Simulation summary

crystal	symmetry	case	theory	remark	result
bare Si(100), with buckled dimers (p(2×2))	-	reaction SiCl3* → SiCl2* + Cl* (further dissociation; following Si2Cl6 → SiCl3* + SiCl3*; the grafted Si is bonded to one Si of the surface; SiCl3 = trichlorosilyl), 1.18 nm² cell	HSE06-D3(BJ)//r2SCAN+rVV10	not checked against measurements; the path was followed in a higher electronic state	activation energy Ea 0.80 eV; reverse barrier 1.18 eV
amorphous In-Ga-Zn-O (In:Ga:Zn = 10:1:1)	-	O atom (neighbours Ga at 1.85 Å (which has 4 O), In at 2.05 Å (4 O), In at 2.46 Å (6 O); 3.06 Å from the defect) at an O vacancy (charge +1; the missing O was bonded to 3 In; nearest metals In at 2.2 Å, In at 2.3 Å, In at 2.8 Å, Zn at 3.6 Å and In at 3.7 Å)	HSE06 on r2SCAN geometries	a learned potential made the glass; it may ionize in a larger cell; this form is never the stable one in HSE06	integrated s spin density within the atom's PAW sphere 0.005 electrons; p contribution to the atom's net spin in its projector augmented-wave (PAW) sphere 0.050 electrons
amorphous Ga-Zn oxide (Ga:Zn = 1:1)	-	Zn atom (bonded to 4 O; 3.58 Å from the defect) at interstitial H (charge -1; as H on metal; nearest metals Zn at 1.6 Å, Zn at 1.8 Å, Ga at 2.8 Å, Zn at 2.9 Å and Zn at 2.9 Å)	LAK on r2SCAN geometries	such values missed their lab check; a learned potential made the glass; usually not the lowest form at this charge	nuclear quadrupole coupling constant C_Q of ⁶⁷Zn -27.1 MHz
zinc-blende AlAs	F-43m	Si on Al's site next to Si on Al's site, charge 0, Cs symmetry, local vibrational mode: the 3rd highest of 6 found about its light atoms, mostly of atoms other than the defect's Si and Si, in a phonon gap	r2SCAN meta-GGA	the defect has a further local mode, which wasn't calculated	mode kinetic energy fraction on Al at 2.98 Å from the defect's Si 0.21; mode kinetic energy fraction on Al at 2.96 Å from the defect's Si 0.17; mode kinetic energy fraction on Al at 2.92 Å from the defect's Si 0.11; E_kin(atom)/E_kin(mode) for the defect Si farther from its nearest As 0.06; fraction of the mode's kinetic energy on a nearby As atom (larger contribution of 2 such atoms) 0.06; normalised kinetic energy distribution (KED) weight of the As atom contributing less to the mode out of 2 nearby 0.05
C on O's site with added H near the interface of amorphous SiO2 on amorphous InGaZnO4 (model 2)	-	1.7 Å into the amorphous SiO2 from interface 1	HISS	one site in one model; includes a wider rearrangement of the stack; an unsure charge correction; the passivant doesn't stay bonded at the defect; a nearby site is lower; a lower state of another sort isn't counted; not checked against measurements	passivation reaction energy referenced to H₂ molecules, with the Fermi level at mid-gap of amorphous InGaZnO₄ (negative = exothermic) -0.78 eV
cubic Y₂O₃	-	substitutional germanium impurity at the yttrium site adjacent to a substitutional germanium impurity at the yttrium site (Ge_{Y}–Ge_{Y}), charge -1, spin 1/2, on the Y site with 6 O at a mean 2.28 Å and the Y site with 6 O at a mean 2.28 Å, about C1 symmetry, nucleus: O with 3 Y at 2.17 to 2.21 Å, 2.75 Å from the atom with the most spin	HSE06 hybrid DFT	this charge is never the stable one	¹⁷O principal hyperfine coupling constant (smallest in magnitude) -11.1 MHz; intermediate-magnitude principal value of the ¹⁷O hyperfine tensor -11.2 MHz; principal component of A(¹⁷O) with the largest absolute value -24.9 MHz; core contribution to the ¹⁷O Fermi contact term 3.48 MHz
HfZrO4	Pc	W on Hf's site next to interstitial H, net spin 2 μB at charge -1 and 1 μB at charge -2, in a metastable form at charge -1	DD-r2SCAN	-	(1-/2-) double acceptor level above the valence band 5.00 eV; (1-/2-) double acceptor level below the conduction band 1.33 eV
bulk AlP (F-43m) in which C substitutes for 6.25% of the P (N_C = 1.5×10²¹ cm⁻³)	-	periodic dopants in the neutral charge state, lattice vectors of the r2SCAN-relaxed undoped host, spin-orbit effects omitted	r2SCAN meta-GGA	the same calculation in HSE06 missed its lab check	hole optical effective mass 0.679 m0; bare plasma energy 1.76 eV